Computed values

HSE06 gives tetragonal Hf₂MoPd (space group P4/mmm, no. 123) a lowest zone-center optical phonon frequency (negative if imaginary) of 66.74 cm-1.